Simulation summary

1. Ca2FePt3Ge4 in P-4m2: DFT (r2SCAN) average volume of calcium atoms by Bader partitioning 13.5 Å³, average volume of iron atoms by Bader partitioning 14.3 Å³, average volume of platinum atoms by Bader partitioning 24.9 Å³, average volume of germanium atoms by Bader partitioning 17.2 Å³
2. Y$_{5}$AuSb$_{2}$ in Pnma: r2SCAN+rVV10 magnetic moment per atom 0.15 Bohr magnetons per atom